r²SCAN predicts that the (010) surface of MnPd3Ge2 (Pmc21) has a work function φ of 4.84 eV.

Boltzmann equation in r2SCAN predicts that Sr6YSc(BO3)6 (R-3) has a ratio of coherence conductivity κc to total lattice thermal conductivity κL at 300 K (BTE with the r2SCAN functional) of 26.88 %, a highest-to-lowest directional ratio of lattice thermal conductivity κl at 300 K obtained by solving the BTE with r2SCAN force constants of 1.18, a r2SCAN phonon thermal conductivity κph in the direction of poorest heat conduction at 300 K of 1.50 W m⁻¹ K⁻¹, a r2SCAN Boltzmann-equation mean phonon linewidth relative to frequency at 300 K of 3.16 % and an average κL at 300 K (BTE, r2SCAN) of 1.59 W m⁻¹ K⁻¹.